With r²SCAN+D3(BJ), we obtain for monoclinic Sn3Ti2S5Se5 (space group Cm) (+4.5% (001) biaxial strain) a maximum distance from Ti to its first-shell neighbors of 2.812 Å and an out-of-plane strain normal to (001) of -3.832 %.
With r2SCAN, we obtain for triclinic Ti7HfO16 (space group P1) a maximum distance from Ti to its first-shell neighbors of 2.105 Å.
With r2SCAN, we obtain for monoclinic Ti2CoS4 (space group C2/m) (pressurized to 2 GPa) a maximum distance from Ti to its first-shell neighbors of 2.470 Å and a (V − V_0)/V_0 of -1.800 %.
Calculations on orthorhombic PdTiGe (space group Pnma) (+0.5% strain applied along the [001] axis) with r2SCAN yield a maximum distance from Ti to its first-shell neighbors of 3.404 Å and an average lateral strain of -0.162 %.